Computed values

perovskite-type LaLuO3, (110)-oriented film under -2% biaxial strain, Pnma phase, pseudocubic axes with a ≤ b by DFT (LDA) (remark: the same calculation in PBEsol on the r2SCAN+rVV10 structure missed its lab check) => high-frequency dielectric constant along a 4.76, ε_∞ along b 4.76, ε_∞ (E ∥ c) 4.52
Ni(tmeda)Cl2* + AlCl3* → Ni(tmeda)Cl* + AlCl4* on NiAl(100) (Al-terminated), tmeda: tetramethylethylenediamine by r2SCAN+rVV10//rev-vdW-DF2 (remark: this method puts whole depositions too far uphill) => reaction energy E_rxn, non-interacting separate adsorbates 0.15 eV
bare GaAs(110), O atom (bonded to H and O, and to Ga of the surface) of intact adsorbed H2O2, coverage 0.74 per nm² by PBEsol ΔSCF on r2SCAN+rVV10 geometries (remark: not checked against measurements; at best metastable, as a reacted form is lower; less sure, as electrons probably drifted into a level that the hole pulls down) => O 1s BE shift (ref. O bound to H and O in H2O2 gas) -2.30 eV
the reaction cyclo[CH(O)CH2CH2CHCHCH2CH2CH]* + O* → cyclo[CCH(O)CH2CH2CHCHCH2CH2]* + OH* on Rh(100) by optB88-vdW//rev-vdW-DF2 (remark: not checked against measurements) => reaction energy E_rxn, non-interacting separate adsorbates -0.71 eV